Computed values

| Crystal | Case | Functional | Remark | BE(O 1s) relative to E_vac of the surface prior to adsorption (single-line experimental calibration) [eV] | O 1s binding energy shift relative to the substrate peak [eV] |
|---|---|---|---|---|---|
| alpha-quartz SiO₂(0001) bearing 9.7 geminal silanol groups per square nanometer | surface O atom (bonded to Si; accepting an H bond from N, accepting an H bond from O; 0.3 Å below the adsorbate-free surface's top heavy atom) beside reacted HfCp(NMe2)3 (turned into C11H25HfN3 (with H2 from the slab, on O)), adsorption density 0.70 nm⁻² | PBEsol ΔSCF on r2SCAN+rVV10 geometries | its lab check passed, but had no case like this; other products may be lower | 535.36 | -2.62 |
| OH-terminated m-HfO₂(1̄11) (terminal OH: 2.3 nm⁻², bridging OH: 2.3 nm⁻²) | O atom (in C6H15O3Si; bonded to C and Si) of the adsorbed product of the step O-H* + Si(OEt)4 → O-Si(OEt)3* + EtOH, adsorption density 0.76 nm⁻² | HSE06 ΔSCF on r2SCAN+rVV10 geometries | its lab check passed, but had no case like this; the product may have lower forms | 536.40 | 1.20 |